Computed values

compound  symmetry  system  theory  remark  result
rubidium hydrogen sulfide  R3m  neutral point defect Vac_Rb, 36-atom cell, from the pure elements  r2SCAN  doubtful: it includes the strain energy of another functional's geometry  ΔEf 4.01 eV
ZnInAsSe  R3m  point defect Cd_Zn, 1 in 7  LDA  doubtful: it includes the strain energy of another functional's geometry  ΔE_sub 0.07 eV
Ga₃AlN₃As  Pm  neutral point defect Vac_Ga (site 1 of 6), 32-atom cell  r2SCAN  -  average outward displacement of the defect's nearest neighbors -0.105 Å; maximum host-atom displacement Δr_max 2.044 Å
SrZnAsF  P4/nmm  (100) slab, 8.1 Å film  LDA  -  calculated smallest direct gap 0.894 eV
Nb₆MnRh  Pm-3  -  LDA  -  electronic density of states near the Fermi level (within about 0.4 eV) 0.960 states/eV per atom
Mg₂ZrNi₉  R-3m  point defect Ti_Zr, 1 in 4  vdW-DF2  -  electronic density of states near the Fermi level (within about 0.4 eV) 1.013 states/eV per atom
Sc₂TaNbGe₂  -  (001) thin film, about 15 Å thick  PBEsol  -  electronic density of states near the Fermi level (within about 0.2 eV) 0.873 states/eV per atom
LuB₂C  Pbam  (010) slab, 13.5 Å film  PET-MAD-S 1.6 (machine-learned potential)  -  surface energy 2.81 J/m²